First-principles data

initially bare Mo(100), then modified (added Cl: 7.6 per nm²), recoil ejection of Cl from the surface, kick along the outward normal to the Cl atom, which has 2 Cl-Mo bonds to the surface and is outermost, 0.79 nm² cell at 0 K, one trajectory after a recoil of 4.761 eV | r²SCAN molecular dynamics | greatest force pulling the Cl back 2.36 eV/Å | rise of the Cl at the greatest force 0.60 Å | angle of its flight from the normal (as the Cl comes clear) 0 degrees | kinetic energy of its lateral motion (as the Cl comes clear) 0.00 eV | kinetic energy of the slab (as the Cl comes clear) 0.12 eV | largest displacement in the slab (as the Cl comes clear) 0.12 Å
rearranged form of amorphous InGaZnO4 with OH, then modified (added HCl: 0.9 per nm²), recoil ejection of Cl from the surface, kick along the outward normal to the Cl atom, which has 1 Cl-In bond to the surface and is outermost, 1.16 nm² cell at 0 K, one trajectory after a recoil of 4.817 eV | r²SCAN molecular dynamics (remark: a learned potential made the glass) | greatest force pulling the Cl back 1.71 eV/Å | rise of the Cl at the greatest force 0.73 Å | angle of its flight from the normal (as the Cl comes clear) 16 degrees | kinetic energy of its lateral motion (as the Cl comes clear) 0.13 eV | kinetic energy of the slab (as the Cl comes clear) 0.16 eV | largest displacement in the slab (as the Cl comes clear) 0.96 Å
initially bare cubic TaN(100), then modified (added Cl: 7.8 per nm²), recoil ejection of Cl from the surface, kick along the outward normal to the Cl atom, which has 1 Cl-Ta bond to the surface and is outermost, 0.77 nm² cell at 0 K, one trajectory after a recoil of 4.227 eV | r²SCAN molecular dynamics | greatest force pulling the Cl back 2.64 eV/Å | rise of the Cl at the greatest force 0.50 Å | angle of its flight from the normal (as the Cl comes clear) 3 degrees | kinetic energy of its lateral motion (as the Cl comes clear) 0.00 eV | kinetic energy of the slab (as the Cl comes clear) 0.23 eV | largest displacement in the slab (as the Cl comes clear) 0.13 Å